DFT results

Pb2Ge3 (space group R3m) / PET-OMat-S (machine-learned potential) / volume: 31.4 Å³ per atom
GaCrInF6 (space group C2) / HISS / volume: 17.1 Å³ per atom
Ti2FeIr2PdTl2 (space group P-4m2), on the lattice of Ti2FeIr2PdAl2 / PBEsol / elastic constant C44: 141.6 GPa / largest spin moment on one atom: 0.844 μB
Zn7CdO8 (space group P3m1), biaxially strained by -1% in the (11-20) plane / HSE06 / volume: 12.4 Å³ per atom
Sn2Cd2MgO5 (space group Cm) / LDA / calculated band gap: 0.70 eV
Sc2MgN (space group P6_3/mmc), biaxially strained by +1.5% in the (0001) plane / r2SCAN / density of states within about 0.2 eV of the Fermi level: 0.956 states/eV per atom / energy relative to the unstrained cell: 5.273 meV/atom / mean in-plane stress, positive in tension: 3.227 GPa
Cd6S2Se3Te (space group Pm), +1.6% uniaxial strain along [001], other dimensions held / GLLB-SC / calculated band gap: 1.00 eV
ZrMnO3 (space group R3c), biaxially strained by +0.75% in the (0001) plane / PET-OMat-S (machine-learned potential) / volume: 12.6 Å³ per atom
InPbTe2 (space group P4/mmm) / mBEEF (remark: doubtful) / mean Fermi velocity: 5.811 10⁵ m/s
Al3NiRhPt (space group I4/mmm) / SCAN+rVV10 / density of states within about 0.4 eV of the Fermi level: 0.359 states/eV per atom
Sn2Sc2Ba2O (space group I4/mmm) / PBEsol / energy of formation: -1.42 eV per atom
HfZrSi2 (space group P4/mmm), +2% uniaxial strain along [100] / PBEsol / volume: 18.9 Å³ per atom